Crystal, Space group, Case, Method, Theoretical smallest valence-to-conduction band gap at the same k-point [eV]
Li2Cu2TiS4(001) surface, "I-42m, no. 121", d_slab = 5.6 Å, HISS, 3.439
ordered In0.4Al0.6P0.6As0.4(100) surface, "Imm2, no. 44", d_slab = 8.1 Å, HSE, 2.302
Sr2AlGeP(010) surface, "P21/m, no. 11", d_slab = 8.5 Å, HSE, 0.608
Cd2SnBr6, "C2/m, no. 12", "free-standing 2D crystal, 2-layer slab", HSE06+D3, 3.485